DFT results

Within r²SCAN molecular dynamics, the N recoil in BN (hexagonal BN structure, bonded to 3 B, 192-atom cell at 0 K, at r2SCAN+rVV10's lattice, kicked about 3° off [-1010], 3° from pointing at a bonded neighbour, on a line that passes 0.1 Å from the B atom 1.4 Å ahead) (remark: not checked against measurements; from the kinematics of one head-on collision with a free atom) is found to have a minimum H ion energy to give the threshold recoil (for any lasting damage) of 339 eV, a minimum He ion energy to give the threshold recoil (for any lasting damage) of 123 eV, a minimum B ion energy to give the threshold recoil (for any lasting damage) of 86.2 eV, a minimum F ion energy to give the threshold recoil (for any lasting damage) of 86.8 eV, a minimum Ar ion energy to give the threshold recoil (for any lasting damage) of 110 eV and a minimum As ion energy to give the threshold recoil (for any lasting damage) of 160 eV.
Within r²SCAN molecular dynamics, the O recoil in ZnGaInO4 (layered, Ga/Zn-ordered structure, axes b < a < c, bonded to 2 Ga and 2 Zn, 182-atom cell at 0 K, kicked about 3° off [-100], 58° from pointing at a bonded neighbour, on a line that passes 0.5 Å from the Ga atom 3.9 Å ahead) (remark: this method missed its lab check in oxides; may be off, as a trajectory didn't conserve energy well; from the kinematics of one head-on collision with a free atom) is found to have a minimum H ion energy to give the threshold recoil (for any lasting damage) of 106 eV, a minimum He ion energy to give the threshold recoil (for any lasting damage) of 37.0 eV, a minimum B ion energy to give the threshold recoil (for any lasting damage) of 24.6 eV, a minimum F ion energy to give the threshold recoil (for any lasting damage) of 23.9 eV, a minimum Ar ion energy to give the threshold recoil (for any lasting damage) of 29.0 eV and a minimum As ion energy to give the threshold recoil (for any lasting damage) of 40.9 eV.